| compound | space group | case | method | remark | result |
|---|---|---|---|---|---|
| cubic ScAl | #221 | random distribution of Al on the Sc sublattice, 6.1 per 100 lattice sites, or 12% of the Sc sites, atoms at rest, averaged over directions | r2SCAN + Kubo-Greenwood on PBEsol geometries | not checked against measurements; many defects may have changed form on relaxing; a cell changed shape, which a film might not allow | residual resistivity 112 μΩ cm; residual resistivity per defect concentration 18 μΩ cm per % of sites |
| hexagonal VSi2 | #180 | chemical (antisite) disorder, long-range order parameter 0.90, where 1 is ordered and 0 random, atoms at rest, averaged over directions | PBEsol + Kubo-Greenwood | not checked against measurements; the host has few or slow carriers, so it may be off severalfold | residual resistivity 148 μΩ cm |
| amorphous-phase Ni5Al3 | - | melt-quenched, atoms at rest | PBEsol + Kubo-Greenwood | the same calculation in r2SCAN missed its lab check on glasses; a learned potential made the glass | residual resistivity 86.8 μΩ cm |
| orthorhombic NiSi | #62 | randomly distributed C interstitials, 12.0 per 100 lattice sites, begun on the site that a learned potential chose, atoms at rest, averaged over directions | r2SCAN + Kubo-Greenwood on PBEsol geometries | not checked against measurements; the interstitials may not be on their most stable site; another site could change it twofold or more; the lattice partly rebuilt itself on relaxing; a cell changed shape, which a film might not allow | residual resistivity 209 μΩ cm; residual resistivity per defect concentration 17 μΩ cm per % of sites |